DFT results

r2SCAN on HSE06 geometries gives the (Mg$_{\mathrm{In}}$ + Zn$_{\mathrm{In}}$) complex in bixbyite indium oxide in Ia-3, no. 206 (charge -1, spin 1/2, on the In site with 6 O at a mean 2.18 Å and the In site with 6 O at a mean 2.19 Å, about C1 symmetry, nucleus: In with 6 O at 2.15 to 2.20 Å, 2.17 Å from the atom with the most spin) (remark: this charge is never the stable one) a quadrupolar coupling constant C$_{Q}$ of ¹¹⁵In of -113 MHz and a net unpaired spin inside the atomic Voronoi polyhedron of -0.009 electrons.
r2SCAN on HSE06 geometries predicts that the (W$_{\mathrm{In}}$ + V$_{\mathrm{Zn}}$) complex in IGZO in P2/m, no. 10 (Ga and Zn ordered in rows, charge 0, spin 1/2, on the In site with 6 O at a mean 2.19 Å, about C1 symmetry, nucleus: In with 6 O at 2.16 to 2.21 Å, 3.48 Å from the atom with the most spin) (remark: sensitive to the k-mesh) has a quadrupolar coupling constant C$_{Q}$ of ¹¹⁵In of 153 MHz and a net unpaired spin inside the atomic Voronoi polyhedron of 0.005 electrons.